Computed values

α-cristobalite SiO2(101) surface with 4.9 single silanol groups per nm², C atom (in C9H23Al2O2; bonded to 3 H and C; one of 4 alike) of the adsorbed product of the step O-SiMe3* + [AlMe2(OiPr)]2 → O-Al2Me3(OiPr)2* + SiMe4 (earlier: SiMe3(NMe2) binds at O-H and loses NMe2 as HNMe2), adsorbed at a surface density of 0.61 × 10¹⁴ per cm² by PBEsol ΔSCF on r2SCAN+rVV10 geometries (remark: not checked against measurements; the product may have lower forms) -> core-level C 1s binding-energy shift (relative to C bonded to 3 H and C in gaseous [AlMe2(OiPr)]2) -0.34 eV
Ru(0001) slab with an ordered (2×2) overlayer of O adatoms in threefold hcp positions (¼ monolayer), C atom (in C4F5; bonded to F and 2 C, and to Ru of the surface; one of 2 alike) of reacted hexafluorobutadiene (split into F (on Ru) and C4F5 (on O and Ru)), adsorbed at a surface density of 0.99 × 10¹⁴ per cm² by PBEsol ΔSCF on r2SCAN+rVV10 geometries (remark: not checked against measurements; other products may be lower) -> core-level C 1s binding-energy shift (relative to C bonded to 2 C and F in gaseous C4F6, after adding the adsorbate-free surface's work function) -3.24 eV
amorphous HfO2 with 6.7 OH per nm², C atom (bonded to 2 O and C) of intact adsorbed EtCOOH, coverage 0.84 per nm² by PBEsol ΔSCF on r2SCAN+rVV10 geometries (remark: not checked against measurements; one small patch, and a learned potential made the glass; less sure, as electrons probably drifted into a level that the hole pulls down) -> core-level C 1s binding-energy shift (relative to C bonded to 2 O and C in gaseous EtCOOH) -1.29 eV
clean (0001) face of Al2O3 in the alpha phase, C atom (bonded to 2 F and C, and to O of the surface) of intact adsorbed hexafluorobutadiene, adsorbed at a surface density of 0.73 × 10¹⁴ per cm² by HSE06 ΔSCF on r2SCAN+rVV10 geometries (remark: not checked against measurements) -> core-level C 1s binding-energy shift (relative to C bonded to 2 F and C in gaseous C4F6) 0.68 eV
Mo(110), with half a layer of O in threefold hollows (2×1), C atom (in C2H5Zn; bonded to 3 H and C) of reacted ZnEt2 (split into C2H5Zn (on Mo) and C2H5 (on Mo)), coverage 0.89 per nm² by r2SCAN ΔSCF on r2SCAN+rVV10 geometries (remark: not checked against measurements; other products may be lower) -> core-level C 1s binding-energy shift (relative to C bonded to 3 H and C in gaseous ZnEt2, after adding the adsorbate-free surface's work function) -1.09 eV, initial-state part of the C 1s shift (relative to C bonded to 3 H and C in gaseous ZnEt2, after adding the adsorbate-free surface's work function) 0.49 eV, final-state (screening) part of the C 1s shift (relative to C bonded to 3 H and C in gaseous ZnEt2, after adding the adsorbate-free surface's work function) -1.58 eV